compound, symmetry, system, method, "distance from the N atom to its nearest neighbour, O (charge +5) [Å]", displacement of the N atom from the lattice site (charge +5) [Å], "distance from the N atom to its nearest neighbour, O (charge +4) [Å]", displacement of the N atom from the lattice site (charge +4) [Å], "distance from the N atom to its nearest neighbour, O (charge +3) [Å]", displacement of the N atom from the lattice site (charge +3) [Å]
tetragonal HfO2, No. 137, N_O center, HSE06, 1.23, 1.29, 1.33, 0.31, 1.39, 1.50